Task: estimate the r2SCAN result for tetragonal MgPt4 [#87].
Answer: DOS at the Fermi level 0.94 per eV per atom

Q: What does HSE06 give for orthorhombic Sc3GaS6 [#36]?
A: The calculated E_gap is 2.5 eV.

Q: What does r2SCAN give for rhombohedral Ba2Mo15Se19 [#167]?
A: The calculated E_gap is 0.0 eV.
When it is measured, the band gap is 0 eV (rhombohedral In2Mo15Se19 type, a metal, no gap).

Task: estimate the r2SCAN result for orthorhombic SiB3 [#74].
Answer: me* 0.61 m_0

Task: estimate the r2SCAN shifted to the HSE06 gap result for monoclinic KV2IO8 [#12].
Answer: calculated onset energy in excess of the band gap Eg 0.45 eV, optical absorption edge at 10 μm⁻¹ (direct transitions only) 2.99 eV, α_direct at λ = 589 nm 0.00 per μm and ideal solar conversion efficiency of a 0.5 micron thick PV cell without phonon-assisted absorption 4.2 %

Task: estimate the HSE06 result for cubic CsYbCl3 [#221].
Answer: calculated smallest direct gap 3.10 eV, calculated band gap with SOC 2.46 eV and calculated minimum direct band gap with spin-orbit coupling 2.46 eV

Q: What does r2SCAN+rVV10 give for C12H14I2N2 [P21/c]?
A: The average QTAIM atomic volume of C is 10.3 Å³, the average QTAIM atomic volume of H is 5.9 Å³, the average QTAIM atomic volume of N is 11.0 Å³ and the average QTAIM atomic volume of I is 55.6 Å³.

Q: What does r2SCAN + spin-orbit coupling give for triclinic AuSbCl6 [#2]?
A: The energy separation of the spin-split valence bands is 0.00 meV, the valence-band linear Rashba/Dresselhaus spin-splitting coefficient is 0.00 eV Å, the CB spin splitting is 0.00 meV and the CB spin-splitting coefficient α is 0.00 eV Å.